Calculated properties

* Cd4S2SeTe in I-42m: DFT-PBEsol Debye temperature from elastic constants 188.9 K
* Ag<sub>2</sub>InBS<sub>4</sub> in I-4: PBEsol+D3(BJ) calculated band-gap energy 0.9 eV
* Ga<sub>5</sub>N<sub>2</sub>As<sub>3</sub> in R3m: DFT-HSE06 heat of formation -0.1 eV per atom
* WRh<sub>2</sub>Al in P4/mmm: DFT-HSE06 Debye temperature from elastic constants 497.4 K